Compound & Symmetry & Functional & Hole mass (harmonic mean over directions) [m_e] \\
\hline
MgGeAs2 & I-42d & PBEsol & 0.133 \\